DFT (PBEsol) gives AgAl₄ (I4/mmm) a mean atomic volume of 16 Å³ per atom.
MS1 predicts that CaZnIn₅ (P4/mmm) has a calculated E_gap of 0.0 eV.
HSEsol gives MgVGe (P4/nmm) (at 4 GPa) a lowest q = 0 optical phonon frequency ν_opt (minus sign if imaginary) of 136.2 1/cm.
AM05 predicts that ZrNi₆Al (P4/mmm) has a calculated E_gap of 0.0 eV.
r2SCAN+D3(BJ)-ATM gives KIrTe₂ (P-3m1) an average electron effective mass of 0.31 m₀.
PET-OMAD-S (machine-learned potential) gives BeGeP₂ (I-42d) a shear modulus (VRH average) of 57.63 GPa, an aggregate Young's modulus Y (VRH) of 141.2 GPa, an elastic tensor component C11 of 140.2 GPa, an elastic tensor component C12 of 57.69 GPa, an elastic tensor component C13 of 58.03 GPa and an elastic tensor component C33 of 144.1 GPa.
HSE06 hybrid DFT gives Ba₂ScO₃F (P4/nmm) (-1.6% uniaxial strain along [001]) a mean atomic volume of 17 Å³ per atom.
TASK gives ordered YSc₀.₅In₀.₅N₂ (P4mm) a harmonic mean of the directional hole effective masses of 0.420 m₀.
OFR2 predicts that Mg₂TiPb (C2/m) has a mean atomic volume of 20 Å³ per atom.
HSE06 hybrid DFT predicts that FeBi₂ (Pnnm) (remark: doubtful: the cell isn't fully relaxed) has a mean atomic volume of 26 Å³ per atom.
HSE06 hybrid DFT predicts that BeHg₂Zn₂Se₅ (I-4m2) (-2.4% uniaxial strain along [100]) has a lowest q = 0 optical phonon frequency ν_opt (minus sign if imaginary) of 25.79 1/cm.
MS0 predicts that Rb₃AgBr₂ (I4/mmm) (remark: doubtful) has a harmonic mean of the directional hole effective masses of 1.059 m₀.
r2SCAN meta-GGA gives ordered SrBr₁.₅Cl₀.₅ (P-4m2) an average electron effective mass of 0.34 m₀.
DFT (PBEsol) gives MgHg₂S₃ (Cc) a lowest q = 0 optical phonon frequency ν_opt (minus sign if imaginary) of 23.43 1/cm.
HSE06 hybrid DFT predicts that FeB-type manganese monoboride (-2% biaxial strain in the (100) plane) has a net magnetization of 1.5 Bohr magnetons per atom. In experiments on unstrained MnB (FeB type, Pnma), the saturation moment per atom is 0.915 μB.
r2SCAN meta-GGA gives Cs₂CaS₂ (Ibam) a ρ of 3.225 g/cm^3, an average nearest-neighbor distance of 3.018 angstrom, a length of lattice vector a of 7.715 angstrom, a cell length b of 13.88 angstrom, a cell length c of 7.115 angstrom and an average nearest-neighbor distance at the 2-coordinate S site of 2.715 angstrom.
PET-MAD-S 1.6 (machine-learned potential) predicts that Pb₆S₂SeTe₃ (C2/m) has a shear modulus (VRH average) of 22.21 GPa, an aggregate Young's modulus Y (VRH) of 57.28 GPa, a Poisson's ratio (Voigt–Reuss–Hill average) of 0.289, a longitudinal sound speed in the polycrystalline material of 3.095 km s⁻¹, an isotropic aggregate V_S of 1.685 km s⁻¹ and a Debye temperature (elastic) of 177.6 K.
PET-OMAD-S (machine-learned potential) gives Ca3Mg2Cu2As4 (P-3m1) a shear modulus (VRH average) of 40.46 GPa, an aggregate Young's modulus Y (VRH) of 98.67 GPa, an elastic tensor component C11 of 132.3 GPa, an elastic tensor component C12 of 42.11 GPa, an elastic tensor component C13 of 29.02 GPa and an elastic tensor component C33 of 81.25 GPa.
DFT (PBEsol) predicts that Sc2SiGe (Amm2) (+2.25% shear strain between [010] and [001]) has a mean density of states in a window of roughly ±0.2 eV centred on E_F of 0.508 states/eV per atom, an average Fermi velocity of 4.385 10⁵ m/s, a total energy per atom referenced to zero strain of 1.745 meV per atom and a σ_shear of 1.368 GPa.
r2SCAN meta-GGA predicts that W2AlInO8 (Cm) has an enthalpy of formation of -2.4 eV per atom.
HSEsol predicts that SnSi11 (P-4m2) (on the lattice of GeSi11) has a calculated E_gap of 0.7 eV.
DFT (PBEsol) predicts that Ba₂SrS₃ (Immm) has a mean atomic volume of 30 Å³ per atom.
r2SCAN meta-GGA predicts that HgAg₂SiS₄ (I-42m) has an average electron effective mass of 0.18 m₀.
DFT-LDA gives HfFeIrZn (F-43m) an elastic tensor component C12 of 186.4 GPa, an elastic tensor component C44 of 103.8 GPa, a highest spin moment of any atom of 0.709 Bohr magnetons, a Poisson's ratio (Voigt–Reuss–Hill average) of 0.345, a longitudinal sound speed in the polycrystalline material of 4.648 km s⁻¹ and an isotropic aggregate V_S of 2.258 km s⁻¹.
DFT-LDA predicts that In₂Ga₂PSbAsN (Pm) has a mean atomic volume of 22 Å³ per atom.
rev-vdW-DF2 gives ordered Hf₀.₅Zr₁.₅Ge₀.₅Si₀.₅ (C2) a mean atomic volume of 19 Å³ per atom.
r2SCAN meta-GGA gives ScGeS (P4/nmm) an elastic tensor component C33 of 168.0 GPa, an elastic tensor component C44 of 36.10 GPa, a Poisson's ratio (Voigt–Reuss–Hill average) of 0.241, a longitudinal sound speed in the polycrystalline material of 6.126 km s⁻¹, an isotropic aggregate V_S of 3.580 km s⁻¹ and a Debye temperature (elastic) of 449.6 K.
r2SCAN meta-GGA gives AgAuGa2Se4 (P2/m) a harmonic mean of the directional hole effective masses of 0.677 m₀, a highest Gamma-point phonon wavenumber of the calculated cell of 284.5 1/cm and a ΔH_mix relative to AuGaSe₂ (P42/m) and AgGaSe₂ (P42/m) of 1.129 meV per atom.
r2SCAN meta-GGA predicts that stannite copper zinc germanium sulfide (-0.5% biaxial strain in the (001) plane) has a lowest q = 0 optical phonon frequency ν_opt (minus sign if imaginary) of 82.65 1/cm.
SOGGA11 gives Hf₃S₄Se₂ (P3m1) (remark: doubtful: it includes the strain energy of another functional's geometry) an enthalpy of formation of -1.5 eV per atom.
LDA (VWN)+SOC gives CaScRh₂ (P4/mmm) (on the lattice of CaYRh2) (remark: doubtful) a mean density of states in a window of roughly ±0.2 eV centred on E_F of 0.469 states/eV per atom and an average Fermi velocity of 5.339 10⁵ m/s.
DFT-LDA predicts that Sc₄As₃S (Cmmm) (on the lattice of Sc4As3Se) has a mean density of states in a window of roughly ±0.2 eV centred on E_F of 0.262 states/eV per atom.